{"compound": "C3H4KN3OS3", "space_group": "P-1", "method": "r2SCAN with spin–orbit coupling", "valence spin splitting [meV]": 0.00, "valence spin splitting coefficient α [eV Å]": 0.00, "conduction spin splitting [meV]": 0.00, "conduction spin splitting coefficient α [eV Å]": 0.00}